Calculated properties

gas-phase ligand exchange Rh(Me-amd)(CO)2 + AlH3 → RhH(CO)2 + AlH2(Me-amd), Me-amd: N,N'-dimethylacetamidinate by PBE0-D3(BJ)//ωB97X-D3(BJ) (remark: not checked against measurements) => reaction enthalpy at 298 K -66.9 kJ/mol
Mo native oxide, modeled as a-MoO₃ with 4.1 OH/nm², reaction Mo(NtBu)2(NMe2)2 → Mo(NtBu)2(NMe2)* + NMe2* (Mo(NtBu)2(NMe2)2 = bis(tert-butylimido)bis(dimethylamido)molybdenum), 1.46 nm² cell by HSE06-D3(BJ)//r²SCAN+rVV10 (remark: r2SCAN+rVV10 missed its lab check on barriers; an electron probably moves on adsorption; from a constrained structure, not a true saddle; one patch of a glass that a learned potential made; the adsorbed molecule is an ion) => activation barrier (from the adsorbed state) 1.08 eV
4H-SiC (P6₃mc), molybdenum replacing silicon (Mo_Si), 4H polytype, quasi-cubic (k) Si site, charge +2, no free-carrier scattering, 1e20 defects/cm³ by r²SCAN + T-matrix and Boltzmann transport (remark: this method missed its lab check on dopants that give free carriers; the defect's scattering is probably a little low) => mean phonon-defect scattering rate from the force-constant change alone (2 THz) 0.22 ns⁻¹, mean phonon-defect scattering rate from the force-constant change alone (3 THz) 1.1 ns⁻¹, mean phonon-defect scattering rate from the force-constant change alone (4 THz) 3.4 ns⁻¹, mean phonon-defect scattering rate from the force-constant change alone (6 THz) 19 ns⁻¹, mean phonon-defect scattering rate from the force-constant change alone (8 THz) 68 ns⁻¹, mean phonon-defect scattering rate from the force-constant change alone (12 THz) 53 ns⁻¹
C₂H₆ adsorbed on unsupported graphene, coverage 0.77 per nm², intact by r²SCAN+rVV10 => shortest nonbonded distance from adsorbate H to surface C 2.92 Å, largest change in C-H bond length on adsorption 0.001 Å, largest change in C-C bond length on adsorption 0.000 Å
α-cristobalite SiO₂(101) slab terminated with chlorine at 4.9 atoms/nm², reaction HfCl4 → HfCl3* + Cl* (opening one of the surface's Si-O bonds), 1.63 nm² cell by r²SCAN+rVV10 (remark: this method missed its lab check on barriers) => activation barrier (from the adsorbed state) 2.44 eV, transition-state energy (relative to the separated reactants) 2.07 eV
bare Ru(0001) slab, HfCl4 adsorbed on a full inhibitor layer of pentanenitrile (bound by BuCN → C5H8N* + ½ H2; 2.5 per nm²), 1.57 nm² cell by r²SCAN+rVV10 (remark: not checked against measurements; the inhibitors move aside, over an unknown barrier) => molecular adsorption energy (negative if bound) -2.29 eV
dissociative (e,2e) reaction of gas-phase CCl₃I leading to neutral CCl₃ and the I⁺ ion by r²SCAN-D4//ωB97X-D3(BJ) => thermochemical threshold energy at 0 K 11.79 eV
O at an interstitial site in amorphous In-Ga-Zn oxide (In:Ga:Zn = 1:3:2 at. ratio), charge -1, with O bonded to Ga at 1.88 Å, Ga at 1.96 Å, Zn at 2.09 Å by r2SCAN (remark: a learned potential made the glass) => Bader charge of that O -1.08 e
HfO₂:In (Pca2₁, 18.8% cation-site substitution, 4.69% of O sites vacant for charge balance), stress-free, one quasi-random Hf26In6O61 cell, uniform polarization reversal with oxygen crossing the cation planes, through Pbcm by PBEsol (remark: not checked against measurements) => switching barrier 179.4 meV per formula unit, energy of the reversed state relative to the start, with the dopants left in place -1.3 meV per formula unit, spontaneous polarization (half the charge switched along c) 71.1 μC/cm²
Ru–W pair (neutral atoms, isolated), lowest electronic state found, spin-unrestricted by scalar-relativistic r²SCAN => net number of unpaired spins (1.2 Å apart) 2, net number of unpaired spins (1.3 Å apart) 2, net number of unpaired spins (1.4 Å apart) 2, net number of unpaired spins (1.5 Å apart) 2, net number of unpaired spins (1.6 Å apart) 2, net number of unpaired spins (1.8 Å apart) 2
W_Nb defect at the (112̄0) 180° domain wall in R3c LiNbO₃, the Y wall, charge +1, defect at (0, 0, 0) of the non-polar parent's rhombohedral cell, one defect per 82 Å² of wall by LDA on r²SCAN+rVV10 geometries (remark: not checked against measurements; uncorrected for its images' field, which can attract the wall) => binding energy to the wall (positive if they attract) -0.004 eV, size of its energy difference between the two domains 0.000 eV
fluorinated β-Ga₂O₃(010) with 11.6 F/nm², ligand transfer F* + GaCl3 → Cl* + GaFCl2, which hands Cl to a top Ga atom (originally bonded to 3 F and 2 O), 1.37 nm² cell by ωB97M-V//r²SCAN+rVV10 (remark: not checked against measurements; the surface is metastable, as it has a lower form) => adsorption energy before reaction (negative if bound) -1.91 eV, reaction energy (from the separated reactants to the adsorbed products, before desorption) -1.49 eV
amorphous oxide with a metal composition of In:Ga:Zn = 1:2:1, interstitial H (charge 0; as H on metal; nearest metals Ga at 1.7 Å, Ga at 2.7 Å, In at 2.9 Å, Ga at 3.0 Å and Ga at 3.1 Å) by HSE06 on r²SCAN geometries (remark: not checked against measurements; a learned potential made the glass; this form is never the stable one in HSE06) => standard deviation of the whole ESR pattern from In, Ga and H hyperfine splittings 21.6 mT, standard deviation of the whole ESR pattern from In, Ga and H hyperfine splittings (without the nucleus that adds most) 12.4 mT, participation ratio of the spin (as a share of a cell of about 170 atoms) 0.026
Na–Mo pair (neutral atoms, isolated), lowest electronic state found, relative to the separate atoms by scalar-relativistic Hartree-Fock (remark: not checked against measurements) => interaction energy (1.1 Å apart) 61.05 eV, interaction energy (1.2 Å apart) 41.96 eV, interaction energy (1.3 Å apart) 29.21 eV, interaction energy (1.4 Å apart) 20.22 eV, interaction energy (1.5 Å apart) 14.17 eV, interaction energy (1.6 Å apart) 10.09 eV
acid-hydrolytic rupture of the Si–N linkage of Si(OH)₃-NHSiH₃ (a molecular model of silicon nitride) by H₃O⁺ in aqueous media, 3 further explicit waters, etchant at 1 mol/L, associative path by LC-ωPBE-D3(BJ)/SMD//B3LYP-D4 (remark: this method missed its lab check; in ωB97M-V/SMD it lies below a neighboring minimum, so is no barrier from that side) => Gibbs energy of the second transition state relative to the separated reactants (H transfer, 25 °C) 26.1 kJ/mol
extra Co atom in organosilicate low-k glass (SiCOH) with one methyl group bonded to each Si, charge -1, mean over cells' lowest sites by r2SCAN (remark: this method missed its lab check; the glass is a bond-switching model) => distance from Co to its nearest atom 1.58 Å
amorphous InGaZnO4 (cooled at 3 K/ps), 12 O atoms (those within 4 Å of the defect) at an O vacancy (charge 0; the missing O was bonded to 2 In, 1 Ga and 1 Zn; nearest metals Ga at 1.5 Å, Zn at 1.8 Å, In at 2.0 Å, In at 2.5 Å and Zn at 3.3 Å) by r2SCAN (remark: not checked against measurements; a learned potential made the glass) => mean initial-state O 1s binding-energy shift (relative to the same atoms without the defect) -0.02 eV
rutile-type TiO₂ with 1 Nd and 1 Ta substituted on the Ti sublattice per 8-formula-unit cell, lowest arrangement found, stress-free, space group P1 by r²SCAN+rVV10 (remark: not checked against measurements; functionals give different forms of the rutile cell) => mean bond length of Ti 1.928 Å, shortest bond of Ti 1.799 Å, effective coordination number of Ti 5.1, largest displacement of Ti from its ideal site 0.36 Å, mean bond length of Nd 2.292 Å, shortest bond of Nd 2.232 Å
O diffusion along the Σ3(111)[11̄0] symmetric tilt GB in fcc Rh by r2SCAN (remark: this method missed its lab check) => segregation energy from its most stable site in bulk Rh (negative if bound) -0.04 eV
a-Si₃N₄ with 4.3 NH₂/nm² and 4.3 NH/nm², reaction N-H* + MoO2Cl2 → N-MoO2Cl* + HCl at a full inhibitor layer of butanoic acid (bound by nPrCOOH + NH2* → C4H7O2* + NH3; 4.3 per nm²), less one molecule per cell,, 1.16 nm² cell, gas at 10 Pa by transition-state theory on HSE06-D3(BJ)//r²SCAN+rVV10 (remark: not checked against measurements; its edge-sharing tetrahedra may be unusually reactive; one patch of a glass that a learned potential made; the slab has a lower form; with estimated vibrations) => Arrhenius activation energy of the reaction from the adsorbed state (400 °C) 1.36 eV, log10 of the rate constant of the reaction from the adsorbed state in s⁻¹ (400 °C) 3.1, log10 of the reverse rate constant in s⁻¹ (400 °C) 10.5, log10 of the reaction probability per collision (400 °C) -8.1
Lu₄B₃C₄ (P1̄), r2SCAN structure, axes a < b < c by r²SCAN + Boltzmann transport with a constant mean free path (remark: this method missed its lab check; the mean Hall coefficient's sign depends on the scattering that is assumed; the bands' parts of the mean Hall coefficient nearly cancel, so unequal scattering could change even its sign; so anisotropic that a polycrystal's value can lie far from the mean) => ordinary weak-field Hall coefficient at 295 K (negative if electron-like) (averaged over directions) 0.375 ×10⁻¹⁰ m³/C
adsorbate-free (111) surface of CoSi₂ with Si/Co/Si as its top three atomic layers, reacted Co(CO)3(NO) (split into C2CoNO3 (on Co and Si) and CO (on Co)), coverage 0.91 per nm² by r²SCAN on r²SCAN+rVV10 geometries (remark: other products may be lower) => work function with the adsorbate 5.23 eV
gaseous Mo(CO)5(PMe3)⁻, doublet, anion of: pentacarbonyl(trimethylphosphine)molybdenum by ωB97X-D3(BJ) (remark: more diffuse functions might bind the anion more; the ion is at best metastable) => zero-point energy 4.169 eV
HfO2 (Pca21), vacancy of O next to a vacancy of O, charge -1, spin 1/2, on the O site with 4 Hf at a mean 2.18 Å and the O site with 4 Hf at a mean 2.18 Å, about C1 symmetry, nucleus: Hf with 5 O at 2.04 to 2.26 Å, 3.26 Å from the atom with the most spin by HSE06 (remark: hardly checked against measurements for such a metal; this charge is never the stable one; the electron may be partly the host's own; the orbital term is left out, and may be large; the isotropic part lacks core polarization) => isotropic ¹⁷⁷Hf hyperfine coupling a 81.7 MHz, axial ¹⁷⁷Hf hyperfine coupling b (A∥ = a + 2b) 6.12 MHz
a shorted capacitor of polar (Pca21) Hf0.5Zr0.5O2 (001) between Mo(110) electrodes, 8 cation planes thick, ordered alloy, bcc Mo strained to fit the film, abrupt single-domain model, polarization counted from cubic fluorite, with Y in place of all the outermost cations and 1/2 O removed for each outermost cation at its top interface by LDA on r²SCAN+rVV10 geometries (remark: not checked against measurements) => difference between the polarities in the two interfaces' mean electron barrier (polarized up minus down) -0.92 eV, energy difference between the polarities (polarized up minus down) -0.77 J/m²
gas-phase dissociation SnEtCl⁺ → SnCl⁺ + C2H5 by ωB97M-V//ωB97X-D3(BJ) (remark: not checked against measurements) => dissociation energy at 0 K 1.19 eV
C dangling bond back-bonded to three Si atoms near the interface of SiO₂ on the polar faces of 4H-SiC (model 3), 1.0 Å into the 4H-SiC from interface 2, the C face, (000-1), of 4H-SiC against SiO2 by HSE06 (remark: one site in one model) => net spin moment (charge state +1) 0.00 μB, length of the C atom's shortest bond, to Si (charge state +1) 1.854 Å, intrinsic atomic orbital (IAO) charge of the C atom (charge state +1) -0.57 e
Si(111) with one Br on each top Si atom, etch step (*Si)3SiBr + Br(g) → (*Si)2SiBr2 + *Si• (Br• breaking the Si-Si back bond), 1.15 nm² cell by r²SCAN+rVV10 (remark: not checked against measurements; a ligand bridges two atoms, which the equation doesn't show; its electronic state is in doubt; other bonds change too; the product isn't quite the equation's; without the halogen atom's spin-orbit coupling) => reaction energy (from the separated reactants to the product) 2.02 eV
SiCl₃F* dissociation to SiCl₂F* and Cl* on Mo/Si-terminated t-MoSi₂(110) by rev-vdW-DF2 (remark: the saddle has no imaginary mode on a rigid slab; the barrier may be too low, as DFT didn't follow the whole path) => Si-Cl distance in the transition state (breaking bond) 3.65 Å, net Bader charge on the adsorbate in the transition state -1.16 e, zero-point correction to the forward barrier -0.01 eV
the aqueous equilibrium [AgI2(H2O)]⁻ + I⁻ ⇌ [AgI3]²⁻ + H2O by ωB97M-V/SMD//B3LYP-D4 with 12 explicit outer waters (remark: this method missed its lab check; the method's mean absolute error on like measurements is 1.8 log units) => log10 of the binding constant at 25 °C 0.4, standard Gibbs energy of reaction at 25 °C -2.3 kJ/mol
an isolated pair of neutral S and Tc atoms, lowest electronic state found by scalar-relativistic r²SCAN => highest occupied orbital energy (0.6 Å apart) -4.84 eV, highest occupied orbital energy (0.7 Å apart) -4.14 eV, highest occupied orbital energy (0.8 Å apart) -4.87 eV, highest occupied orbital energy (0.9 Å apart) -4.63 eV, highest occupied orbital energy (1 Å apart) -3.58 eV, highest occupied orbital energy (1.1 Å apart) -3.36 eV
one Pt atom on a free-standing 1H-TaS₂ sheet with an isolated Ta vacancy, where it lands by rev-vdW-DF2 (remark: the same calculation in r2SCAN+rVV10 missed its lab check) => distance from the sheet's mid-plane 0.24 Å